{"compound": "Na7Mn2Sb5 (sodium manganese antimonide)", "space_group": "No. 11", "method": "PBE", "net magnetic moment μ [μB/atom]": 0.0}